## Mg2La3Ag (P4/mmm, tetragonal), (110)-oriented surface, 11.0 Å film
r²SCAN results
mean distance to the nearest neighbour: 3.267 Å
distance between the film's outermost nuclei: 8.582 Å
shortest distance between two atoms: 3.155 Å

## Mn2FeCo (I4/mmm, tetragonal), (100)-oriented surface, 6.9 Å film
GGA-PBEsol results
remark: doubtful
mean distance to the nearest neighbour: 2.387 Å
distance between the film's outermost nuclei: 5.334 Å
shortest distance between two atoms: 2.360 Å

## TaNb2Si2 (P4/mbm, tetragonal), (100)-oriented surface, 13.4 Å film
r²SCAN results
mean distance to the nearest neighbour: 2.530 Å
distance between the film's outermost nuclei: 11.93 Å
shortest distance between two atoms: 2.415 Å

## Au3In3Sb (R-3, rhombohedral), (10-11)-oriented surface, 13.2 Å film
r²SCAN results
mean distance to the nearest neighbour: 2.740 Å
distance between the film's outermost nuclei: 12.00 Å
shortest distance between two atoms: 2.684 Å

## BaAgBi (P-6m2, hexagonal), (11-20)-oriented surface, 12.2 Å film
r²SCAN results
mean distance to the nearest neighbour: 3.029 Å
distance between the film's outermost nuclei: 10.19 Å
shortest distance between two atoms: 2.750 Å

## Cs2BiF6 (P-3m1, trigonal), (10-10)-oriented surface, 16.8 Å film
r²SCAN results
mean distance to the nearest neighbour: 2.338 Å
distance between the film's outermost nuclei: 14.70 Å
shortest distance between two atoms: 2.111 Å

## K2NiF4-type dicalcium silicate, (100)-oriented surface, 7.1 Å film
HSE results
mean distance to the nearest neighbour: 1.924 Å
distance between the film's outermost nuclei: 5.721 Å
shortest distance between two atoms: 1.724 Å

## Zr2Co2Sn (Cmmm, orthorhombic), (110)-oriented surface, 14.9 Å film
r²SCAN results
mean distance to the nearest neighbour: 2.552 Å
distance between the film's outermost nuclei: 13.63 Å
shortest distance between two atoms: 2.472 Å

## Pt4Pd5Ge4 (I4/m, tetragonal), (101)-oriented surface, 7.4 Å film
r²SCAN results
mean distance to the nearest neighbour: 2.439 Å
distance between the film's outermost nuclei: 5.912 Å
shortest distance between two atoms: 2.379 Å

## ScPd (Cmcm, orthorhombic), (110)-oriented surface, 9.4 Å film
r²SCAN results
mean distance to the nearest neighbour: 2.681 Å
distance between the film's outermost nuclei: 8.277 Å
shortest distance between two atoms: 2.638 Å

## Y3NiGa3Sn2 (P-62m, hexagonal), (10-10)-oriented surface, 6.2 Å film
r²SCAN results
mean distance to the nearest neighbour: 2.724 Å
distance between the film's outermost nuclei: 4.585 Å
shortest distance between two atoms: 2.619 Å

## Mg4AlSn (P4/mmm, tetragonal), (101)-oriented surface, 11.6 Å film
r²SCAN results
mean distance to the nearest neighbour: 2.841 Å
distance between the film's outermost nuclei: 9.161 Å
shortest distance between two atoms: 2.781 Å

## Ba3Sr (P-6m2, hexagonal), (11-20)-oriented surface, 4.3 Å film
r²SCAN results
mean distance to the nearest neighbour: 4.427 Å
distance between the film's outermost nuclei: 2.602 Å
shortest distance between two atoms: 4.395 Å

## Pt2Ag5 (C2/m, monoclinic), (001)-oriented surface, 12.4 Å film
r²SCAN results
mean distance to the nearest neighbour: 2.794 Å
distance between the film's outermost nuclei: 11.36 Å
shortest distance between two atoms: 2.770 Å

## ScHfZn2, (110) film, about 9 Å thick, with Ag for the outermost Hf
GGA-PBEsol results
mean distance to the nearest neighbour: 2.729 Å
height between the outermost atoms: 6.827 Å
distance from a replaced site to the nearest atom of the rest of the film: 2.676 Å

## rhombohedral chromium(III) chloride, ultrathin sheet, 2 layers
r2SCAN+rVV10 results
mean distance to the nearest neighbour: 2.344 Å
height between the outermost atoms: 8.440 Å
mean spacing of the layers: 5.768 Å